| crystal | symmetry | case | method | result |
|---|---|---|---|---|
| Hg3Zn3SeTe5 | Pm | Li substituting for Hg (site 2 of 3), 1 in 6 | r2SCAN+D3(BJ)-ATM | substitution energy -0.98 eV |
| SrHN | Pnma | (010) surface, 9.7 Å film | HSE06 | theoretical band gap 1.89 eV |